Calculated properties

ScTi2 [P-62m] was studied in r²SCAN, where its average partial charge on scandium by Bader partitioning equals 1.06 e and its average partial charge on titanium by Bader partitioning equals -0.53 e.

ScCr$_2$Pd$_9$ [P4/mmm] was studied in r²SCAN, where its average partial charge on scandium by Bader partitioning equals 1.67 e, its average partial charge on chromium by Bader partitioning equals 1.01 e and its average partial charge on palladium by Bader partitioning equals -0.41 e.

Within r²SCAN, HfNbPd [P4/nmm] is found to have an average partial charge on hafnium by Bader partitioning of 1.35 e, an average partial charge on niobium by Bader partitioning of -0.26 e and an average partial charge on palladium by Bader partitioning of -1.09 e.

Within r²SCAN, HfNbMo4 [F-43m] is found to have an average partial charge on hafnium by Bader partitioning of 1.48 e, an average partial charge on niobium by Bader partitioning of 0.83 e and an average partial charge on molybdenum by Bader partitioning of -0.58 e.